Simulation summary

We ran one-shot HSE06 on r2SCAN+rVV10 orbitals and geometries on an unsupported (01-11) film of hexagonal (P-3m1) La$_{2}$O$_{3}$, 6 cation layers thick (hkl for a 3.9 × 3.9 × 6.1 Å cell, 2×1 in-plane cell, +8 H$_{2}$O per face per 55 Å²) (remark: not checked against measurements; some molecules are loosely bound and turn easily; sensitive to the arrangement of H) and found that its ionisation energy change ΔIE from the bare film (bulk band-edge reference, two-face average) is -0.09 eV.